Simulation summary

* amorphous HfO$_2$ surface with an OH density of 6.7 nm⁻², reaction O-H* + MoO2Cl2 → O-MoO2Cl* + HCl at a full inhibitor layer of 3-hexyne (bound by hexyne + H* → C6H11*; 2.5 per nm²), less one molecule per cell,, 1.19 nm² supercell: HSE06-D3(BJ)//r2SCAN+rVV10 (remark: not checked against measurements; one patch of a glass that a learned potential made) energy of the adsorbed products relative to the separated reactants -1.40 eV, overall reaction energy, separated reactants to separated products -0.81 eV
* clean copper (111) surface, reaction Ru(EtCp)2 → C14H17Ru* + H* (by C-H scission; Ru(EtCp)2 = bis(ethylcyclopentadienyl)ruthenium) at a full inhibitor layer of butanoic acid (bound by nPrCOOH → C4H7O2* + ½ H2; 6.1 per nm²), less one molecule per cell,, 1.48 nm² supercell: r2SCAN+rVV10 (remark: not checked against measurements; the inhibitors move aside, over an unknown barrier) energy of the adsorbed products relative to the separated reactants 1.29 eV